formula  space group  case  functional  remark  lowest optical phonon at the zone centre (negative if imaginary) [cm⁻¹]
In₃Al₂BN₆  Cm, #8  -  PET-OMAD-S (machine-learned potential)  -  -314.8
PbSnO₂Se  I4mm, #107  -  SevenNet-0 (machine-learned potential)  -  -68.52
ScInN₂  R3̄m, #166  P = 6 GPa  DFT (PBE)  -  136.8
HfZr₂S₆  I4/mmm, #139  -  MACE-MPA-0 (machine-learned potential)  -  36.71
CuInW₂O₈  P2, #3  -  SevenNet-0 (machine-learned potential)  -  63.25
LaPd₂Ge₂  I4/mmm, #139  P = 4 GPa  DFT (PBE)  -  55.41
TiCo  Pm-3m  -4.5% biaxial strain in the (001) plane  PET-OMat-S (machine-learned potential)  -  216.5
rutile TiO2  P42/mnm  +1.5% biaxial strain in the (001) plane, other dimensions held  DFT (PBE)  -  -158.4
WRe  Cmmm, #65  +2% (100) biaxial strain, out-of-plane dimension fixed  EAM (force field)  -  89.90
L21 AuAgZn₂  -  -  PBE+D3  -  84.83
PbGe3  P-6m2  on the lattice of SnGe3  DFT (PBEsol)  doubtful: differences from other cells or methods may come from unequal k-meshes, smearings or other settings  17.94
NbSi₄C₅  P3m1, #156  -  PET-OMat-S (machine-learned potential)  -  86.15
L12 ScGa3  Pm-3m  on the lattice of ScAl3  DFT (PBE)  -  127.2
MnFeGe₂  P6/mmm, #191  -  PET-OMat-S (machine-learned potential)  -  95.21
Nowotny–Juza LiZnP  -  -  MACE-MPA-0 (machine-learned potential)  -  221.4
AlMoN₂  P3̄m1, #164  with the lattice vectors of CrMoN₂  DFT (PBEsol)  -  247.1